Formula; Space group; Case; Method; Result
Ni2Pt2Co2FeMn; P4mm, no. 99; periodic 1/1 multilayer; PET-OMat-S (machine-learned potential); volume 12.5 Å³ per atom
Ga2Al2N2PAs; Pm, no. 6; periodic 3/3 multilayer; DFT (PBEsol); "mean distance from Ga to its nearest neighbour 2.032 Å; mean distance from Al to its nearest neighbour 1.951 Å"
Sn2CuCoAg4; Pm, no. 6; periodic 2/2 multilayer; DFT (PBEsol); formation energy 0.09 eV per atom
Ti2ZrHfO8; P2, no. 3; periodic 1/1 multilayer; DFT (PBEsol); "density 6.103 g/cm³; mean distance to the nearest neighbour 1.953 Å; lattice constant a 4.712 Å; lattice constant b 5.618 Å; lattice constant c 5.072 Å; β of the conventional cell 90.31 °"